[DFT-PBE] Fe7Co4Ni3 (space group P4/mmm, No. 123), substitutional Cu impurity at the Fe site (site 3 of 4), 14.3% Cu: mean density of states in a window of roughly ±0.4 eV centred on E_F = 0.909 states/eV per atom, electron spin polarization in an energy window around E_F = -63.43 %, net spin magnetic moment per cell = 24.97 μB, maximum local spin moment = 2.762 μB